Simulation summary

an N vacancy with added H near the interface of Si3N4 on the polar faces of Al0.25Ga0.75N, 1.2 Å into the amorphous Si3N4 from interface 1, the metal face, (0001), of Al0.25Ga0.75N against Si3N4 by HISS (remark: one site in one model; a metastable level in HSE06; the same calculation in HSE06 missed its lab check) -> (+1/0) charge transition level above the VBM of Al0.25Ga0.75N 2.54 eV